crystal & space group & system & theory & result \\
\hline
Mo$_{3}$O$_{6}$F$_{2}$ & P2/m, #10 & no spin & DFT (r2SCAN) & density 4.67 g/cm³; cohesive energy 5.41 eV/atom; states at Fermi level 0.289 per eV per atom \\
Ba6Sn2NBr & R-3 & - & hybrid DFT (HSE06) & calculated band gap 0.78 eV \\